According to WC, PtAgMg (Imma) has a density of states within about 0.4 eV of the Fermi level of 0.405 states/eV per atom.

According to DFT-PBEsol, Cl substituting for O (next to 4 Ni) in AuNiO2 (P-4m2) (25% Cl) has a density of states within about 0.4 eV of the Fermi level of 0.648 states/eV per atom, a spin polarisation near the Fermi level of -4.43 %, a net spin moment of the cell of 1.3 μB and a largest spin moment on one atom of 0.558 μB.

According to DFT-r2SCAN, Nb at the Mo position (site 2 of 2) in molybdenum nitride (MoN) (#194) (1 in 16) has a density of states within about 0.4 eV of the Fermi level of 0.397 states/eV per atom.

At the DFT-PBE level, C15 Al2Sc (#227) shows a density of states within about 0.4 eV of the Fermi level of 0.545 states/eV per atom.

At the DFT-PBEsol level, a neutral V vacancy (site 2 of 2) in TiV3O8 (Cmmm) (24-atom cell) shows a density of states within about 0.4 eV of the Fermi level of 0.089 states/eV per atom, a spin polarisation near the Fermi level of 25.67 %, a net spin moment of the cell of 0.999 μB and a largest spin moment on one atom of 0.319 μB.

According to DFT-PBEsol, In2NP (#156) has a density of states within about 0.4 eV of the Fermi level of 0.118 states/eV per atom.

At the rSCAN level, P at the N position in zirconium nitride (ZrN) (#194) (25% P) shows a density of states within about 0.4 eV of the Fermi level of 0.225 states/eV per atom.

At the TPSS level, a neutral vacant O site in BiCuOTe (#129) (32-atom cell) (remark: doubtful: the average over energy may be far from the value at the Fermi level itself, and can even change the other way) shows a density of states within about 0.4 eV of the Fermi level of 0.158 states/eV per atom.

According to DFT-r2SCAN, the Ta-Re compound TaRe (#65) has a density of states within about 0.4 eV of the Fermi level of 0.478 states/eV per atom.

At the r2SCAN+rVV10 level, a neutral vacant Se site in MoTaS2Se2 (#187) (24-atom cell) shows a density of states within about 0.4 eV of the Fermi level of 0.410 states/eV per atom.

According to DFT-PBEsol, a neutral vacant Zr site in β-ZrSi (#63) (24-atom cell) has a density of states within about 0.4 eV of the Fermi level of 0.382 states/eV per atom.

At the DFT (LDA) level, N at the O position in gold indium oxide (AuInO2) (#166) (7.14% N) shows a density of states within about 0.4 eV of the Fermi level of 0.282 states/eV per atom.

According to DFT-r2SCAN, Ag substituting for Cd in Li2AuCd (Fm-3m) (1 in 8) has a density of states within about 0.4 eV of the Fermi level of 0.279 states/eV per atom.

At the DFT-PBEsol level, AlMo (P2/m) shows a density of states within about 0.4 eV of the Fermi level of 0.637 states/eV per atom.

According to DFT-r2SCAN, a neutral vacant Ta site in titanium tantalum silicide (TiTaSi4) (#22) (36-atom cell) has a density of states within about 0.4 eV of the Fermi level of 0.315 states/eV per atom.

According to AM05, Zr8SiCN6 (#12) has a density of states within about 0.4 eV of the Fermi level of 0.321 states/eV per atom.